Simulation summary

| crystal | space group | functional | interband ε2 (3 eV) | interband ε2 (5 eV) |
|---|---|---|---|---|
| HfTiSi2 | Pmc21 | r2SCAN | 15 | 13 |